- RbFe2Bi2 (I4/mmm), spins alternating (110) planes: PW91 net spin moment 0.00 μB/atom
- InFeO₃ (R3c, No. 161), treated as non-magnetic: DFT (LDA) (remark: doubtful) density of states N(E) averaged over approximately E_F ± 0.2 eV 1.171 states/eV per atom